C2H2 adsorbed on Si-terminated MnP-type RhSi(011) (axes b < a < c) by detailed balance with unit sticking on optB88-vdW//rev-vdW-DF2 (remark: the same calculation in rev-vdW-DF2 missed its lab check on binding energies) => log10 of the desorption rate constant in s⁻¹ (200 °C) -4.7, log10 of the desorption rate constant in s⁻¹ (300 °C) -0.9, log10 of the desorption rate constant in s⁻¹ (400 °C) 1.8
Mo(111) with adsorbed MoOI₂ by detailed balance with unit sticking on RPBE//rev-vdW-DF2 (remark: the same calculation in rev-vdW-DF2 missed its lab check on binding energies; a bond is so stretched that an adsorbate may be little more than its pieces) => log10 of the desorption rate constant in s⁻¹ (200 °C) -37.5, log10 of the desorption rate constant in s⁻¹ (300 °C) -27.7, log10 of the desorption rate constant in s⁻¹ (400 °C) -20.8